Simulation summary

A Ga atom (bonded to 6 O; to 5 O without the defect; 2.58 Å from the defect) at an O vacancy holding two H (charge +2; as one H on metal and a hydroxyl; the missing O was bonded to 2 In and 1 Ga; nearest metals Ga at 1.9 Å, In at 2.2 Å, In at 2.2 Å, In at 3.4 Å and In at 3.7 Å) in amorphous In-Ga oxide (In:Ga = 2:1) was studied in HSE06 on r2SCAN geometries (remark: such values missed their lab check; a learned potential made the glass), where its quadrupole interaction constant C_Q of the ⁷¹Ga nucleus equals 25.1 MHz. Within DFT (r2SCAN), Li on Zn's site in wurtzite ZnO (space group P63mc) (charge -1, C3v symmetry, local vibrational mode: the highest of 2, 2-fold degenerate, in a phonon gap) is found to have a highest single-atom kinetic energy fraction of the mode among 3 O neighbors at 1.97 Å from the defect Li atom of 0.17, a fraction of the mode's kinetic energy on an O atom 1.97 Å from the defect's Li (2nd largest fraction among 3 such atoms) of 0.16, a fraction of the mode's kinetic energy on an O atom 1.97 Å from the defect's Li (3rd largest fraction among 3 such atoms) of 0.16, a kinetic energy distribution (KED) fraction for the Li atom in the defect of 0.12, a fraction of the mode's kinetic energy on a nearby Zn atom (largest contribution among 3 such atoms) of 0.04 and a modal KE fraction (nearby Zn, 2nd highest value of 3) of 0.04.